Calculated properties

When Mn₆AuInC₂ [P4/mmm] is calculated with DFT-PBE, the density is 8.941 g/cm3, the mean NN distance is 2.133 Å, the length of lattice vector a is 3.973 Å, the unit-cell parameter c is 7.829 Å and the In-site bond length averaged over the 12 nearest neighbours is 2.787 Å.

We ran DFT-PBE on ordered K₀.₅Li₀.₅Te [P6₃/mmc] and found that its density is 3.492 g/cm3, its mean NN distance is 3.051 Å, its length of lattice vector a is 4.958 Å, its unit-cell parameter c is 13.46 Å and its K-site bond length averaged over the 6 nearest neighbours is 3.479 Å.

We ran DFT-PBE on Ca4Al6O13 [I-43m] (-2% biaxial strain in the (001) plane) and found that its density is 2.568 g/cm3, its mean NN distance is 1.874 Å, its shortest Al–neighbor distance in the first coordination shell is 1.763 Å, its largest Al–ligand distance in the first coordination shell is 1.767 Å and its strain along the (001) plane normal is 2.186 %. As measured, unstrained Ca4Al6O13 (sodalite type, I-43m) has a density of 2.5 g/cm³ (single crystal, directly measured density).

When TiW₄ [Fmmm] is calculated with DFT-PBEsol, the density is 16.57 g/cm3, the mean NN distance is 2.723 Å, the length of lattice vector a is 3.146 Å, the lattice parameter b is 4.478 Å, the unit-cell parameter c is 22.29 Å and the Ti-site bond length averaged over the 8 nearest neighbours is 2.737 Å.

When PbVGe₂ [R3m] is calculated with DFT-PBE (remark: not the ground state), the density is 7.625 g/cm3, the mean NN distance is 2.680 Å, the length of lattice vector a is 3.711 Å, the unit-cell parameter c is 22.09 Å and the V-site bond length averaged over the 4 nearest neighbours is 2.636 Å.

We ran DFT-PBE on Bi₃AlO₆ [Cm] and found that its density is 8.275 g/cm3, its mean NN distance is 2.081 Å, its length of lattice vector a is 14.08 Å, its lattice parameter b is 3.378 Å, its β (conventional cell) is 121.9 deg and its first-shell ⟨d⟩ at the Bi site is 2.395 Å.

When TaV5CN5 [P3m1] is calculated with DFT (r2SCAN), the density is 7.919 g/cm3, the mean NN distance is 2.060 Å, the length of lattice vector a is 2.941 Å, the unit-cell parameter c is 14.49 Å and the V-site bond length averaged over the 6 nearest neighbours is 2.069 Å.

We ran DFT-PBEsol on Hf₂NbN₃ [Immm] and found that its density is 12.31 g/cm3, its mean NN distance is 2.211 Å, its length of lattice vector a is 3.151 Å, its lattice parameter b is 4.439 Å, its unit-cell parameter c is 9.489 Å and its Hf-site bond length averaged over the 6 nearest neighbours is 2.216 Å.

When ordered HgSe₀.₅Te₀.₅ [P2] is calculated with DFT-PBEsol, the density is 9.096 g/cm3, the mean NN distance is 2.647 Å, the length of lattice vector a is 7.650 Å, the lattice parameter b is 4.393 Å, the unit-cell parameter c is 9.904 Å and the β (conventional cell) is 90.18 deg.

We ran DFT-PBEsol on AlGaO₃ [R3c] and found that its density is 5.273 g/cm3, its mean NN distance is 1.885 Å, its length of lattice vector a is 4.890 Å, its unit-cell parameter c is 13.20 Å and its Al-site bond length averaged over the 6 nearest neighbours is 1.923 Å.

When L12 FeNi3 [Pm-3m] (+1% biaxial strain in the (001) plane) is calculated with DFT-PBEsol, the density is 9.010 g/cm3, the mean NN distance is 2.464 Å, the shortest Ni–neighbor distance in the first coordination shell is 2.464 Å, the largest Ni–ligand distance in the first coordination shell is 2.490 Å and the strain along the (001) plane normal is -1.138 %.

We ran DFT-PBE on Mn₃Co₃N₈ [R-3m] and found that its density is 5.866 g/cm3, its mean NN distance is 1.856 Å, its length of lattice vector a is 5.702 Å, its unit-cell parameter c is 13.68 Å and its N-site bond length averaged over the 4 nearest neighbours is 1.921 Å.